Simulation summary

Task: estimate the DFT-HSE06 result for the (Si_N + Hf_Si) complex in β-Si3N4 (P63/m, No. 176) (lowest formation energy configuration for each q) (remark: not checked against measurements).
Answer: V_rel (q = 0) 14.1 Å^3

Q: What does DFT-HSE06 give for Al on Si's site next to Te on Si's site in diamond cubic Si (Fd-3m) (in its lowest form at each charge)?
A: The V_rel (q = 0) is 15.9 Å^3, the strain derivative of the formation energy in charge state 0 under tensile biaxial strain in the (001) plane is -122 meV/%, the strain derivative of the defect formation energy for uniaxial stress along [110] (tensile strain positive), charge state 0, minimum over defect orientations is -77 meV/% and the dE_f/dε for uniaxial stress ∥ [110] (ε > 0 in tension, q = 0, max. over orientations) is -38 meV/%.

Task: estimate the DD-r2SCAN result for the (Li_i + Sn_Hf) complex in monoclinic HfO2 (P21/c, No. 14) (lowest formation energy configuration for each q) (remark: not checked against measurements).
Answer: relaxation volume in charge state +1 with the Fermi level at the valence band maximum 3.0 Å^3, V_rel (q = +1, EF = CBM) 4.3 Å^3, slope of defect formation energy vs. (001) biaxial tensile strain, charge state +1, Fermi level at VBM 13 meV/% and rate of change of formation energy with axial tensile strain, stress applied along [100] only, charge +1, electron chemical potential at the valence band maximum -2 meV/%

Task: estimate the DD-r2SCAN result for the (H_i + Vac_Te) complex in sphalerite ZnTe (lowest formation energy configuration for each q) (remark: not checked against measurements).
Answer: relaxation volume in charge state +1 with the Fermi level at the valence band maximum -0.3 Å^3, V_rel (q = +1, EF = CBM) 16.6 Å^3, lowest (most negative or least positive) strain derivative of the formation energy among defect orientations, (001) biaxial tension, charge state +1, Fermi level at the valence band maximum -26 meV/%, (dE_f/dε_∥)_max over orientations, (001) biaxial strain, tension positive, q = +1, EF = E_VBM 54 meV/%, strain derivative of the defect formation energy for uniaxial stress along [110] (tensile strain positive), charge state +1, EF at the VBM, minimum over defect orientations -17 meV/% and upper limit over orientations of the formation energy vs. tensile strain slope, uniaxial stress along [110], charge +1, Fermi energy at the valence band edge 70 meV/%

Task: estimate the DFT-HSE06 result for a Zn_i center in rhombohedral AlLaO3 (R-3c, No. 167) (in the lowest-energy configuration along its migration path) (remark: rough, as the host's stress is far from linear; not checked against measurements).
Answer: relaxation volume in charge state +2 with the Fermi level at the valence band maximum 17.8 Å^3 and V_rel (q = +2, EF = CBM) 14.9 Å^3

Q: What does DFT-HSE06 give for the (Vac_O + Sr_Hf) complex in ZrHfO4 (Pc, No. 7) (ordered alloy, ground-state structure in each charge state) (remark: not checked against measurements)?
A: The relaxation volume in charge state -1 with the Fermi level at the valence band maximum is 9.6 Å^3 and the V_rel (q = -1, EF = CBM) is 7.9 Å^3.

Q: What does DD-r2SCAN give for the (Vac_B + Si_B) complex in cubic BN (lowest formation energy configuration for each q) (remark: not checked against measurements)?
A: The V_rel (q = 0) is 7.7 Å^3, the lower bound over defect orientations of the formation energy change per unit tensile biaxial strain in the (001) plane, defect charge 0 is -346 meV/%, the upper bound over defect orientations of the formation energy change per unit tensile biaxial strain in the (001) plane, defect charge 0 is -239 meV/%, the strain derivative of the defect formation energy for uniaxial stress along [110] (tensile strain positive), charge state 0, minimum over defect orientations is -183 meV/% and the dE_f/dε for uniaxial stress ∥ [110] (ε > 0 in tension, q = 0, max. over orientations) is -108 meV/%.

Q: What does DD-r2SCAN give for Al on Y's site next to N on O's site in cubic Y2O3 (Ia-3) (in its lowest form at each charge) (remark: not checked against measurements)?
A: The V_rel (q = 0) is -10.2 Å^3.

Task: estimate the DFT-r2SCAN result for the (C_i + P_Si) complex in 4H-SiC (P63mc, No. 186) (lowest formation energy configuration for each q) (remark: the spin is unsure; not checked against measurements).
Answer: relaxation volume in charge state +1 with the Fermi level at the valence band maximum 10.8 Å^3, V_rel (q = +1, EF = CBM) 11.2 Å^3, slope of defect formation energy vs. (001) biaxial tensile strain, charge state +1, Fermi level at VBM -287 meV/%, strain derivative of the defect formation energy for uniaxial stress along [100] (tensile strain positive), charge state +1, EF at the VBM, minimum over defect orientations -159 meV/% and upper limit over orientations of the formation energy vs. tensile strain slope, uniaxial stress along [100], charge +1, Fermi energy at the valence band edge -27 meV/%

Q: What does DFT-HSE06 give for As on Ga's site next to N on As's site in zinc-blende GaAs (F-43m) (in its lowest form at each charge)?
A: The V_rel (q = 0) is -18.2 Å^3, the strain derivative of the formation energy in charge state 0 under tensile biaxial strain in the (001) plane is 94 meV/%, the strain derivative of the defect formation energy for uniaxial stress along [110] (tensile strain positive), charge state 0, minimum over defect orientations is -19 meV/% and the dE_f/dε for uniaxial stress ∥ [110] (ε > 0 in tension, q = 0, max. over orientations) is 111 meV/%.

Q: What does DD-r2SCAN give for the (Zr_Al + Mg_Al) complex in α-Al2O3 (lowest formation energy configuration for each q) (remark: not checked against measurements)?
A: The V_rel (q = 0) is 14.3 Å^3, the strain derivative of the formation energy in charge state 0 under tensile biaxial strain in the (001) plane is -423 meV/%, the strain derivative of the defect formation energy for uniaxial stress along [100] (tensile strain positive), charge state 0, minimum over defect orientations is -160 meV/% and the dE_f/dε for uniaxial stress ∥ [100] (ε > 0 in tension, q = 0, max. over orientations) is -138 meV/%.

Q: What does DFT-r2SCAN give for the (Zn_Ga + Mn_Ga) complex in hexagonal GaN (lowest formation energy configuration for each q) (remark: not checked against measurements)?
A: The V_rel (q = 0) is 0.8 Å^3, the strain derivative of the formation energy in charge state 0 under tensile biaxial strain in the (001) plane is -51 meV/%, the strain derivative of the defect formation energy for uniaxial stress along [100] (tensile strain positive), charge state 0, minimum over defect orientations is -54 meV/% and the dE_f/dε for uniaxial stress ∥ [100] (ε > 0 in tension, q = 0, max. over orientations) is 1 meV/%.

Q: What does DD-r2SCAN give for a Sc_Sn center in cassiterite (SnO2) (lowest formation energy configuration for each q) (remark: not checked against measurements)?
A: The relaxation volume in charge state -1 with the Fermi level at the valence band maximum is 2.6 Å^3, the V_rel (q = -1, EF = CBM) is -6.0 Å^3, the slope of defect formation energy vs. (001) biaxial tensile strain, charge state -1, Fermi level at VBM is -53 meV/% and the rate of change of formation energy with axial tensile strain, stress applied along [100] only, charge -1, electron chemical potential at the valence band maximum is -11 meV/%.

Task: estimate the DFT-r2SCAN result for the (N_O + N_O) complex in rock-salt MgO (lowest formation energy configuration for each q) (remark: not checked against measurements).
Answer: relaxation volume in charge state +3 with the Fermi level at the valence band maximum 22.3 Å^3 and V_rel (q = +3, EF = CBM) 51.7 Å^3

Q: What does DD-r2SCAN give for the (Vac_In + Mo_In) complex in bixbyite In2O3 (lowest formation energy configuration for each q) (remark: not checked against measurements)?
A: The V_rel (q = 0) is -0.2 Å^3, the lower bound over defect orientations of the formation energy change per unit tensile biaxial strain in the (001) plane, defect charge 0 is -41 meV/%, the upper bound over defect orientations of the formation energy change per unit tensile biaxial strain in the (001) plane, defect charge 0 is 27 meV/%, the strain derivative of the defect formation energy for uniaxial stress along [110] (tensile strain positive), charge state 0, minimum over defect orientations is -24 meV/% and the dE_f/dε for uniaxial stress ∥ [110] (ε > 0 in tension, q = 0, max. over orientations) is 34 meV/%.

Task: estimate the HSEsol result for the (Vac_Ca + La_Ca) complex in cubic CaF2 (lowest formation energy configuration for each q) (remark: not checked against measurements).
Answer: V_rel (q = 0) 15.2 Å^3

Task: estimate the DFT-HSE06 result for the (H_i + Y_Zr) complex in monoclinic ZrO2 (P21/c, No. 14) (lowest formation energy configuration for each q) (remark: not checked against measurements).
Answer: V_rel (q = 0) 6.6 Å^3, strain derivative of the formation energy in charge state 0 under tensile biaxial strain in the (001) plane -155 meV/% and strain derivative of the defect formation energy under uniaxial tension along [100], charge state 0 -43 meV/%

Task: estimate the DFT-r2SCAN result for the (Si_Ge + As_Ge) complex in rutile GeO2 (P42/mnm, No. 136) (lowest formation energy configuration for each q) (remark: not checked against measurements).
Answer: relaxation volume in charge state +1 with the Fermi level at the valence band maximum -5.2 Å^3, V_rel (q = +1, EF = CBM) 3.1 Å^3, slope of defect formation energy vs. (001) biaxial tensile strain, charge state +1, Fermi level at VBM 64 meV/% and rate of change of formation energy with axial tensile strain, stress applied along [100] only, charge +1, electron chemical potential at the valence band maximum 17 meV/%

Task: estimate the DFT-HSE06 result for the (Sn_Si + Mg_Si) complex in α-quartz SiO2 (P3221, No. 154) (lowest formation energy configuration for each q) (remark: not checked against measurements).
Answer: relaxation volume in charge state -2 with the Fermi level at the valence band maximum 27.4 Å^3, V_rel (q = -2, EF = CBM) -6.3 Å^3, slope of defect formation energy vs. (001) biaxial tensile strain, charge state -2, Fermi level at VBM -130 meV/%, strain derivative of the defect formation energy for uniaxial stress along [100] (tensile strain positive), charge state -2, EF at the VBM, minimum over defect orientations -94 meV/% and upper limit over orientations of the formation energy vs. tensile strain slope, uniaxial stress along [100], charge -2, Fermi energy at the valence band edge -43 meV/%